At the r2SCAN with HSE06 band edges level, a Zn vacancy in monoclinic RbZn₄B₃O₉ (P2/c) (4g (0.49, 0.15, 0.12)) (remark: further charges may be stable) shows a transition level above valence band (-1/-2) of 2.47 eV and a transition level below conduction band (-1/-2) of 2.29 eV. At the r2SCAN level, tetragonal double perovskite GaSr₂SbO₆(100) surface (terminated by 2 O, with Sr₂GaSbO₂ beneath, from the bulk band edges) shows an ionization potential of 7.02 eV.